## tetragonal Zr5TaGe4 (zirconium tantalum germanide) [P4/m]
optB88-vdW results
density of states within about 0.4 eV of the Fermi level: 0.642 states/eV per atom